First-principles data

Compound	Symmetry	Case	Method	Remark	Result
KMgAs	P4/nmm	temperature: 300	HSE06	-	lattice thermal conductivity in its best direction at 300 K by the Boltzmann equation in HSE06 5.47 W/(m K); mean lattice thermal conductivity with one isotope of each element at 300 K by the Boltzmann equation in HSE06 4.31 W/(m K); share of the heat-carrying phonons' scattering that is by four-phonon collisions at 300 K by the Boltzmann equation in HSE06 13.0 %; free path beyond which half of the heat is carried at 300 K by the Boltzmann equation in HSE06 20.5 nm; lattice thermal conductivity along a at 300 K by the Boltzmann equation in HSE06 5.47 W/(m K); lattice thermal conductivity along b at 300 K by the Boltzmann equation in HSE06 5.47 W/(m K)
MgCoCr4O8	F-43m	temperature: 300	HSE06	without scattering by spins	lattice thermal conductivity in its best direction at 300 K by the Boltzmann equation in HSE06 50.35 W/(m K); mean lattice thermal conductivity with one isotope of each element at 300 K by the Boltzmann equation in HSE06 51.00 W/(m K); lattice thermal conductivity along a at 300 K by the Boltzmann equation in HSE06 50.35 W/(m K); lattice thermal conductivity along b at 300 K by the Boltzmann equation in HSE06 50.35 W/(m K); lattice thermal conductivity along c at 300 K by the Boltzmann equation in HSE06 50.35 W/(m K)
YAsO3	C2/c	-	r2SCAN+rVV10	-	formation energy -2.70 eV/atom
AuGaTe2	Ibam	(010)-oriented surface	r2SCAN	-	ionization potential 5.39 eV
La3Ti4Si2N11	P4bm	(111)-oriented surface	r2SCAN	may be polar	surface energy 1.59 J/m2
K2Ta2O5	P42/mmc	-	r2SCAN	-	volume 14.1 Å³/atom
ordered Mg0.5Cd0.5Sb	P212121	(001)-oriented surface	r2SCAN	-	surface energy 0.40 J/m2
TiAl4	I4/m	-	r2SCAN	-	formation energy -0.23 eV/atom